We ran LAK on r²SCAN geometries on an O atom (bonded to 2 Ga and 1 Zn; 2.99 Å from the defect) at an O vacancy (charge 0; the missing O was bonded to 1 In, 2 Ga and 1 Zn; nearest metals Ga at 1.5 Å, Zn at 1.7 Å, Ga at 2.4 Å, In at 2.5 Å and In at 3.5 Å) in melt-quenched amorphous InGaZnO₄ (quench rate 270 K/ps) (remark: such values missed their lab check; a learned potential made the glass; the sign means little, as η is near 1) and found that its quadrupole coupling C_Q of ¹⁷O is 5.08 MHz.